DFT results

crystal; space group; theory; result
tetragonal Sc2RuGe; No. 123; r²SCAN; "electron occupation of the 3d subshell per scandium atom 1.9; occupied Sc 3d band centre relative to EF -2.30 eV; electron occupation of the 4d subshell per ruthenium atom 7.5; occupied Ru 4d band centre relative to EF -2.19 eV; electron occupation of the 4s subshell per germanium atom 1.4; occupied Ge 4s band centre relative to EF -9.20 eV"
orthorhombic Zr2AuIn; No. 47; r²SCAN; "electron occupation of the 5p subshell per indium atom 2.4; occupied In 5p band centre relative to EF -2.78 eV"
hexagonal Sc3NiRh2Ga3; No. 189; r²SCAN; ρλ along the worst axis 19.5 ×10⁻¹⁶ Ω m²
C9H10Cl2N2; P-1; r2SCAN with spin–orbit coupling; band gap Eg including spin-orbit coupling (r2SCAN) 2.49 eV
monoclinic KNaZnTe2; No. 15; r2SCAN+rVV10; electron effective mass 0.28 m0
orthorhombic Cu2MnGeTe2S2; No. 42; r²SCAN; E(VB) − E(VB−1) in the spin channel of the valence-band maximum 0.16 eV
triclinic C10H10Br8N2Sn; No. 2; r2SCAN+rVV10; "m*_DOS (electrons) 2.6 m0; effective density of states in the conduction band at room temperature 1e+20 cm^-3; energy separation to the next conduction band 0.35 eV; effective mass of holes 8.3 m0; hole density-of-states effective mass 8.8 m0; effective density of states in the valence band at room temperature 6.5e+20 cm^-3"
Ca2MgSn3Te6; C2/m; HSE; "calculated minimum direct band gap 1.34 eV; calculated SOC-corrected band gap 0.74 eV; calculated spin-orbit-corrected direct band-gap energy 1.20 eV"